First-principles data

Formula, Symmetry, Case, measured, Theory, Remark, Result
gamma-Ni, -, -, "shear modulus 79 GPa (fcc, polycrystal), Young's modulus 200 GPa (annealed), C11 245 GPa (single crystal, 300 K)", revPBE, -, N(E) within ~0.2 eV of E_F 1.722 states/eV per atom; average electron speed at the Fermi level 2.723 10⁵ m/s; spin polarization P close to the Fermi level -79.64 %; isotropic shear modulus μ (Hill approximation) 88.67 GPa; VRH Young's modulus 228.9 GPa; stiffness matrix element C11 256.0 GPa
hexagonal B2 Mn1, #191, -3.6% biaxial strain in the (11-20) plane, "unstrained B2 Mn1 (P6/mmm): ordered moment 2.6 μB (for Mn, 77 K)", r²SCAN, not the ground state, N(E) within ~0.2 eV of E_F 0.437 states/eV per atom; average electron speed at the Fermi level 3.931 10⁵ m/s; spin polarization P close to the Fermi level 9.36 %; maximum spin magnetic moment on a single atom 2.229 Bohr magnetons